We ran HSE06 on Sb_Ga in Al1 Ga2 Sb3 in I-4m2, No. 119 and found that its (+/2+) charge transition level above the VBM is 0.43 eV, its (+/2+) charge transition level below the CBM is 0.75 eV, its (0/+) charge transition level above the VBM is 0.86 eV and its (0/+) charge transition level below the CBM is 0.32 eV.
When F_i in zinc-blende GeSi is calculated with r2SCAN with HSE06 band edges, the (−/+) charge transition level above the VBM is 0.34 eV.
We ran DD-RSH-CAM on Si_P in Cu2 P7 in C2/m, No. 12 (site 8j at 0.02 0.25 0.58) and found that its (−/0) charge transition level above the VBM is 0.29 eV and its (−/0) charge transition level below the CBM is 0.98 eV.
When Al_Hf in Bi6 Hf1 O16 P2 in C2, No. 5 is calculated with r2SCAN with HSE06 band edges, the (−/0) charge transition level above the VBM is 0.74 eV and the (−/0) charge transition level below the CBM is 3.38 eV.
When W_Ta in wolframite-type gallium tantalate is calculated with r2SCAN with HSE06 band edges, the (3−/2−) charge transition level above the VBM is 5.02 eV and the (3−/2−) charge transition level below the CBM is 0.12 eV.
We ran r2SCAN with HSE06 band edges on O_F in F5 Sr1 Y1 in C2/c, No. 15 (site 4e at 0 0.88 0.25) and found that its (2+/3+) charge transition level above the VBM is 0.80 eV.
When V_O in pseudowollastonite-type strontium metasilicate (site 8f at 0.22 0.41 0.38) is calculated with DD-RSH-CAM (remark: further charges may be stable), the (+/2+) charge transition level above the VBM is 3.75 eV and the (+/2+) charge transition level below the CBM is 5.18 eV.
When Hg_i in Hg1 Te2 Zn1 in P-4m2, No. 115 is calculated with r2SCAN+rVV10 with HSE06 band edges (remark: further charges may be stable), the (0/2+) charge transition level above the VBM is 0.72 eV and the (0/2+) charge transition level below the CBM is 0.25 eV.
When Br_Se in 3R-molybdenum diselenide (site 3a at 0 0 0.42) is calculated with HSE06, the (0/+) charge transition level above the VBM is 1.10 eV and the (0/+) charge transition level below the CBM is 0.31 eV.
When Bi vacancy in Sr2BiScO6 in P21/c is calculated with HSE06, the (2+/3+) charge transition level above the VBM is 1.42 eV and the (2+/3+) charge transition level below the CBM is 2.28 eV.
We ran HSE06 on F_Te in As1 Cu1 Ga2 Te2 in I-4m2, No. 119 and found that its (−/+) charge transition level above the VBM is 0.60 eV and its (−/+) charge transition level below the CBM is 0.34 eV.
We ran r2SCAN with HSE06 band edges on C_i in monoclinic hafnium oxide (remark: further charges may be stable) and found that its (0/+) charge transition level above the VBM is 3.61 eV.
We ran HSE06 on Sr_Si in silicon and found that its (0/+) charge transition level above the VBM is 0.43 eV, its (0/+) charge transition level below the CBM is 0.72 eV, its (−/0) charge transition level above the VBM is 0.65 eV and its (−/0) charge transition level below the CBM is 0.50 eV. In the lab, Si (Fd-3m) shows a defect level below the conduction band of 0.28 eV (for Sr, donor).
When V_B in icosahedral boron arsenide (B6As) (site 18h at 0.1 0.9 0.38) is calculated with HSE06 (remark: further charges may be stable), the (+/2+) charge transition level above the VBM is 0.00 eV, the (+/2+) charge transition level below the CBM is 3.40 eV, the (0/+) charge transition level above the VBM is 1.33 eV, the (0/+) charge transition level below the CBM is 2.07 eV, the (−/0) charge transition level above the VBM is 1.96 eV and the (−/0) charge transition level below the CBM is 1.44 eV.
When As on Cu's site in AgCu2AsS4 in I-42m is calculated with HSE06, the (2−/0) charge transition level above the VBM is 0.80 eV and the (2−/0) charge transition level below the CBM is 0.39 eV.
We ran HSE06 on Fe_Zn in α-BaZn2As2 (site 4c at 0.1 0.25 0.05) and found that its (−/0) charge transition level above the VBM is 0.69 eV and its (−/0) charge transition level below the CBM is 0.09 eV.